First-principles data

* B3 aluminum antimonide, Asᵢ defect: HSE06 closest arsenic–aluminum distance, charge state +1 2.64 Å, closest arsenic–aluminum distance, charge state 0 2.40 Å, closest arsenic–aluminum distance, charge state -1 2.34 Å
* TiN (space group Fm-3m), free-standing 1.1 nm thick (111) film, 9 atomic layers, both faces Ti-terminated, 300 K, current along [10-1]: RPBE on rescaled r2SCAN geometries (remark: not checked against measurements) width-normalised ballistic conductance for a chemical potential shift of -0.2 eV 7.19 G₀/nm, width-normalised ballistic conductance for a chemical potential shift of -0.1 eV 8.14 G₀/nm, width-normalised ballistic conductance for a chemical potential shift of +0.1 eV 9.64 G₀/nm, width-normalised ballistic conductance for a chemical potential shift of +0.2 eV 10.1 G₀/nm
* SiO₂/Si(110), O atom (bonded to 2 Si at 1.61 to 1.65 Å with an angle of 135°; 3.3 Å from the defect's centre; 0.5 Å into the amorphous SiO2 from the interface) at a Si dangling bond (backed by three Si, a centre of the Pb family) (charge 0; spin moment 1 μB; 1.0 Å into the Si from the interface) in a stack: PBEsol ΔSCF on HSE06 geometries (remark: atoms' shifts narrowly missed their lab check; one small model of the interface) initial-state component of the O 1s binding-energy shift, referenced to the average peak position inside the pristine a-SiO₂ 0.03 eV, final-state relaxation component of the oxygen 1s photoemission shift from the average line inside the amorphous SiO₂ before the defect is introduced -1.06 eV
* HfO₂:Gd,Si (P21/c monoclinic), Gd on 12.5% and Si on 6.25% of cation sites, compensating vacancies on 3.12% of O sites, 0 GPa, Hf₂₆Gd₄Si₂O₆₂ quasirandom supercell, single configuration: LDA (remark: not checked against measurements) ⟨ε_∞⟩ 4.75